First-principles data

The W interstitial (W_i) in corundum (Al2O3) (charge 0, atom: Al with 6 O at 1.82 to 2.21 Å and 1 W at 2.24 Å, 2.2 Å from the defect) was studied in PBEsol ΔSCF on r²SCAN geometries (remark: such values missed their lab check, which had only other elements), where its Al 2p binding energy shift with respect to the pristine bulk equals -1.09 eV.